Simulation summary

Crystal, System, Theory, Remark, Result
"(100) surface of Si0.5Ge0.5, reconstructed p(2×2) with buckled dimers and initially bare, after adsorbing 9.8 O per square nanometre", 1.23 nm^2 surface supercell, r²SCAN+rVV10, "a rebuilt layer, which a real surface needn't reach; one random arrangement of the alloy; this method missed its lab check on level shifts", shift of the vacuum level from the unmodified surface (against the potential deep in the slab) -0.61 eV
an N vacancy near the interface of Si4O5N2 on Si(001), "1.7 Å into the amorphous Si4O5N2 from interface 1, at a site bonded to 3 Si", TASK, one site in one model; the carrier is trapped on other atoms nearby; its rebonding leaves an atom further out short of a bond; not converged with the cell's size; the same calculation in HSE06 missed its lab check, effective correlation energy U (charge 0) 0.23 eV